We ran r²SCAN on interstitial Ni at the C core of the basal 90° Shockley partial in SiC in P63mc (4H polytype, Burgers vector 1/3⟨1-100⟩, line along ⟨11-20⟩, glide plane (0001), core structure: glide set, with the single-period reconstruction, one defect per 12.3 Å of line) and found that its shortest bond length of Ni at the dislocation core in the 0 charge state is 1.94 Å, its q_Löwdin(Ni) at the dislocation core, defect charge q = 0 is 0.66 e, its distance of the lowest-energy site from the dislocation core centre, charge state 0 is 0.4 Å and its excess Voronoi volume of its most stable site in the clean dislocation core, for charge state 0 is -2.0 %.
We ran r²SCAN on an extra Ni atom in amorphous Ta2O5 (charge +1, mean over cells' lowest sites) (remark: this method missed its lab check; a learned potential made the glass) and found that its minimum interatomic distance to Ni is 1.91 Å.